DFT results

* monoclinic Zn2CdTe3 [Cc, monoclinic]: r²SCAN+rVV10 shear modulus G 20 GPa, E-modulus 54 GPa
* orthorhombic Mg11GdSi12O36 [Pmm2, orthorhombic]: r2SCAN meta-GGA shear modulus G 107 GPa, E-modulus 275 GPa